DFT results

Compound  Space group  Case  Method  Remark  Result
tetragonal Ca2OTe  P4/nmm, tetragonal  n-type conduction  HSE06 + SOC  -  thermoelectric power (TEP) at 300 K with doping of 1e+18 per cubic centimetre -383 μV/K; thermoelectric power (TEP) at 300 K with doping of 1e+19 per cubic centimetre -195 μV/K; thermoelectric power (TEP) at 300 K with doping of 1e+20 per cubic centimetre -61 μV/K
rhombohedral cobalt scandium chloride CoSc7Cl12  R-3, rhombohedral  valence-band holes  HSE06 + SOC  -  thermoelectric power (TEP) at 300 K with doping of 1e+18 per cubic centimetre 709 μV/K; thermoelectric power (TEP) at 300 K with doping of 1e+19 per cubic centimetre 511 μV/K; thermoelectric power (TEP) at 300 K with doping of 1e+20 per cubic centimetre 313 μV/K; thermoelectric power (TEP) at 300 K with doping of 1e+21 per cubic centimetre 116 μV/K
CdS  R3m  electrons  r²SCAN + SOC  -  thermoelectric power (TEP) at 300 K with doping of 1e+18 per cubic centimetre -264 μV/K; thermoelectric power (TEP) at 300 K with doping of 1e+19 per cubic centimetre -100 μV/K; thermoelectric power (TEP) at 300 K with doping of 1e+20 per cubic centimetre -29 μV/K
trigonal STGS (Sr3Ga3TaSi2O14)  P321, trigonal  valence-band holes  HSE06 + SOC  -  thermoelectric power (TEP) at 300 K with doping of 1e+18 per cubic centimetre 740 μV/K; thermoelectric power (TEP) at 300 K with doping of 1e+19 per cubic centimetre 542 μV/K; thermoelectric power (TEP) at 300 K with doping of 1e+20 per cubic centimetre 344 μV/K; thermoelectric power (TEP) at 300 K with doping of 1e+21 per cubic centimetre 146 μV/K
La2W3O12  C2/c  holes  r²SCAN + SOC  The holes are so heavy that they may hop rather than move in bands, which the calculation assumes  thermoelectric power (TEP) at 300 K with doping of 1e+18 per cubic centimetre 720 μV/K; thermoelectric power (TEP) at 300 K with doping of 1e+19 per cubic centimetre 522 μV/K; thermoelectric power (TEP) at 300 K with doping of 1e+20 per cubic centimetre 324 μV/K; thermoelectric power (TEP) at 300 K with doping of 1e+21 per cubic centimetre 134 μV/K
monoclinic scandium tungsten nitride ScWN3  P2_1/m, monoclinic  valence-band holes  HSE06 + SOC  -  thermoelectric power (TEP) at 300 K with doping of 1e+18 per cubic centimetre 693 μV/K; thermoelectric power (TEP) at 300 K with doping of 1e+19 per cubic centimetre 494 μV/K; thermoelectric power (TEP) at 300 K with doping of 1e+20 per cubic centimetre 296 μV/K; thermoelectric power (TEP) at 300 K with doping of 1e+21 per cubic centimetre 102 μV/K
orthorhombic Te2SeO7  Pmn2_1, orthorhombic  valence-band holes  HSE06 + SOC  -  thermoelectric power (TEP) at 300 K with doping of 1e+18 per cubic centimetre 575 μV/K; thermoelectric power (TEP) at 300 K with doping of 1e+19 per cubic centimetre 378 μV/K; thermoelectric power (TEP) at 300 K with doping of 1e+20 per cubic centimetre 190 μV/K; thermoelectric power (TEP) at 300 K with doping of 1e+21 per cubic centimetre 52 μV/K
MgZnTe2  Pmn21  electrons  r²SCAN + SOC  -  thermoelectric power (TEP) at 300 K with doping of 1e+18 per cubic centimetre -366 μV/K; thermoelectric power (TEP) at 300 K with doping of 1e+19 per cubic centimetre -194 μV/K; thermoelectric power (TEP) at 300 K with doping of 1e+20 per cubic centimetre -69 μV/K; thermoelectric power (TEP) at 300 K with doping of 1e+21 per cubic centimetre -41 μV/K
monoclinic BiN2F3  P2_1/m, monoclinic  n-type conduction  HSE06 + SOC  -  thermoelectric power (TEP) at 300 K with doping of 1e+18 per cubic centimetre -686 μV/K; thermoelectric power (TEP) at 300 K with doping of 1e+19 per cubic centimetre -488 μV/K; thermoelectric power (TEP) at 300 K with doping of 1e+20 per cubic centimetre -292 μV/K; thermoelectric power (TEP) at 300 K with doping of 1e+21 per cubic centimetre -111 μV/K
monoclinic potassium sodium titanium oxide KNaTiO3  C2/c, monoclinic  n-type conduction  HSE06 + SOC  The electrons are so heavy that they may hop rather than move in bands, which the calculation assumes  thermoelectric power (TEP) at 300 K with doping of 1e+18 per cubic centimetre -705 μV/K; thermoelectric power (TEP) at 300 K with doping of 1e+19 per cubic centimetre -507 μV/K; thermoelectric power (TEP) at 300 K with doping of 1e+20 per cubic centimetre -312 μV/K; thermoelectric power (TEP) at 300 K with doping of 1e+21 per cubic centimetre -138 μV/K
triclinic C8H8CaO8  P-1, triclinic  valence-band holes  r²SCAN + SOC  The holes are so heavy that they may hop rather than move in bands, which the calculation assumes  thermoelectric power (TEP) at 300 K with doping of 1e+18 per cubic centimetre 725 μV/K; thermoelectric power (TEP) at 300 K with doping of 1e+19 per cubic centimetre 526 μV/K; thermoelectric power (TEP) at 300 K with doping of 1e+20 per cubic centimetre 326 μV/K; thermoelectric power (TEP) at 300 K with doping of 1e+21 per cubic centimetre 109 μV/K
tetragonal indium aluminum arsenide In2AlAs3  I-4m2, tetragonal  n-type conduction  r²SCAN + SOC  -  thermoelectric power (TEP) at 300 K with doping of 1e+18 per cubic centimetre -156 μV/K; thermoelectric power (TEP) at 300 K with doping of 1e+19 per cubic centimetre -48 μV/K
monoclinic yttrium diselenide (YSe2)  P2_1/c, monoclinic  valence-band holes  r²SCAN + SOC  The undoped crystal's own electrons and holes change the coefficient by 10 μV/K or more up to 10¹⁹ per cm³ at 600 K and up to 10¹⁹ at 900 K, and the second set's often at heavier doping and lower temperature too. Those values hang on the gap, and on giving electrons and holes the same relaxation time. r2SCAN usually makes a gap too narrow. HSE06 gives these bands a gap of 0.54 eV  thermoelectric power (TEP) at 300 K with doping of 1e+18 per cubic centimetre 534 μV/K; thermoelectric power (TEP) at 300 K with doping of 1e+19 per cubic centimetre 342 μV/K; thermoelectric power (TEP) at 300 K with doping of 1e+20 per cubic centimetre 148 μV/K; thermoelectric power (TEP) at 300 K with doping of 1e+21 per cubic centimetre 20 μV/K
C18H15AgN4O4  P-1  electrons  r²SCAN + SOC  The electrons are so heavy that they may hop rather than move in bands, which the calculation assumes  thermoelectric power (TEP) at 300 K with doping of 1e+18 per cubic centimetre -743 μV/K; thermoelectric power (TEP) at 300 K with doping of 1e+19 per cubic centimetre -544 μV/K; thermoelectric power (TEP) at 300 K with doping of 1e+20 per cubic centimetre -345 μV/K; thermoelectric power (TEP) at 300 K with doping of 1e+21 per cubic centimetre -138 μV/K
trigonal silver oxide Ag3O  P-31m, trigonal  n-type conduction  r²SCAN + SOC  The undoped crystal's own electrons and holes change the coefficient by 10 μV/K or more up to 10²⁰ per cm³ at 300 K, up to 10²¹ at 600 K and up to 10²¹ at 900 K, and the second set's often at heavier doping and lower temperature too. Those values hang on the overlap, and on giving electrons and holes the same relaxation time. r2SCAN can close a real gap. HSE06 gives these bands no gap  thermoelectric power (TEP) at 300 K with doping of 1e+18 per cubic centimetre -7 μV/K; thermoelectric power (TEP) at 300 K with doping of 1e+19 per cubic centimetre -7 μV/K; thermoelectric power (TEP) at 300 K with doping of 1e+20 per cubic centimetre -7 μV/K; thermoelectric power (TEP) at 300 K with doping of 1e+21 per cubic centimetre -15 μV/K
hexagonal intermetallic Li2Pd  P6/mmm, hexagonal  valence-band holes  r²SCAN + SOC  The undoped crystal's own electrons and holes change the coefficient by 10 μV/K or more up to 10²¹ per cm³ at 300 K, up to 10²¹ at 600 K and up to 10²¹ at 900 K, and the second set's often at heavier doping and lower temperature too. Those values, of which some even have their sign reversed, hang on the overlap, and on giving electrons and holes the same relaxation time. HSE06 gives these bands no gap  thermoelectric power (TEP) at 300 K with doping of 1e+18 per cubic centimetre -3 μV/K; thermoelectric power (TEP) at 300 K with doping of 1e+19 per cubic centimetre -3 μV/K; thermoelectric power (TEP) at 300 K with doping of 1e+20 per cubic centimetre -3 μV/K; thermoelectric power (TEP) at 300 K with doping of 1e+21 per cubic centimetre -4 μV/K
CaCu2O2  I41/amd  holes  r²SCAN + SOC  -  thermoelectric power (TEP) at 300 K with doping of 1e+18 per cubic centimetre 630 μV/K; thermoelectric power (TEP) at 300 K with doping of 1e+19 per cubic centimetre 433 μV/K; thermoelectric power (TEP) at 300 K with doping of 1e+20 per cubic centimetre 241 μV/K; thermoelectric power (TEP) at 300 K with doping of 1e+21 per cubic centimetre 87 μV/K
monoclinic rhenium silicide Re4Si7  Cm, monoclinic  valence-band holes  r²SCAN + SOC  The undoped crystal's own electrons and holes change the coefficient by 10 μV/K or more up to 10¹⁹ per cm³ at 300 K, up to 10²⁰ at 600 K and up to 10²⁰ at 900 K, and the second set's often at heavier doping and lower temperature too. Those values, of which some even have their sign reversed, hang on the overlap, and on giving electrons and holes the same relaxation time. HSE06 gives these bands a gap of 0.25 eV  thermoelectric power (TEP) at 300 K with doping of 1e+18 per cubic centimetre 28 μV/K; thermoelectric power (TEP) at 300 K with doping of 1e+19 per cubic centimetre 48 μV/K; thermoelectric power (TEP) at 300 K with doping of 1e+20 per cubic centimetre 86 μV/K; thermoelectric power (TEP) at 300 K with doping of 1e+21 per cubic centimetre 26 μV/K
monoclinic Mg2BN2Br  C2/c, monoclinic  n-type conduction  r²SCAN + SOC  -  thermoelectric power (TEP) at 300 K with doping of 1e+18 per cubic centimetre -359 μV/K; thermoelectric power (TEP) at 300 K with doping of 1e+19 per cubic centimetre -174 μV/K; thermoelectric power (TEP) at 300 K with doping of 1e+20 per cubic centimetre -50 μV/K
CsRb2PdF5  P4/mbm  holes  HSE06 + SOC  The holes are so heavy that they may hop rather than move in bands, which the calculation assumes  thermoelectric power (TEP) at 300 K with doping of 1e+18 per cubic centimetre 797 μV/K; thermoelectric power (TEP) at 300 K with doping of 1e+19 per cubic centimetre 598 μV/K; thermoelectric power (TEP) at 300 K with doping of 1e+20 per cubic centimetre 400 μV/K; thermoelectric power (TEP) at 300 K with doping of 1e+21 per cubic centimetre 202 μV/K
cubic thallium vanadium sulfide (Tl3VS4)  I-43m, cubic  n-type conduction  r²SCAN + SOC  -  thermoelectric power (TEP) at 300 K with doping of 1e+18 per cubic centimetre -717 μV/K; thermoelectric power (TEP) at 300 K with doping of 1e+19 per cubic centimetre -519 μV/K; thermoelectric power (TEP) at 300 K with doping of 1e+20 per cubic centimetre -323 μV/K; thermoelectric power (TEP) at 300 K with doping of 1e+21 per cubic centimetre -144 μV/K
orthorhombic yttrium tungsten nitride YWN3  Ama2, orthorhombic  valence-band holes  r²SCAN + SOC  -  thermoelectric power (TEP) at 300 K with doping of 1e+18 per cubic centimetre 673 μV/K; thermoelectric power (TEP) at 300 K with doping of 1e+19 per cubic centimetre 475 μV/K; thermoelectric power (TEP) at 300 K with doping of 1e+20 per cubic centimetre 283 μV/K; thermoelectric power (TEP) at 300 K with doping of 1e+21 per cubic centimetre 118 μV/K
glaserite-type K3NaCr2O8  -  n-type conduction  HSE06 + SOC  The electrons are so heavy that they may hop rather than move in bands, which the calculation assumes  thermoelectric power (TEP) at 300 K with doping of 1e+18 per cubic centimetre -761 μV/K; thermoelectric power (TEP) at 300 K with doping of 1e+19 per cubic centimetre -562 μV/K; thermoelectric power (TEP) at 300 K with doping of 1e+20 per cubic centimetre -364 μV/K; thermoelectric power (TEP) at 300 K with doping of 1e+21 per cubic centimetre -166 μV/K
cubic BaSrCaSeO6  F-43m, cubic  valence-band holes  HSE06 + SOC  -  thermoelectric power (TEP) at 300 K with doping of 1e+18 per cubic centimetre 747 μV/K; thermoelectric power (TEP) at 300 K with doping of 1e+19 per cubic centimetre 548 μV/K; thermoelectric power (TEP) at 300 K with doping of 1e+20 per cubic centimetre 352 μV/K; thermoelectric power (TEP) at 300 K with doping of 1e+21 per cubic centimetre 168 μV/K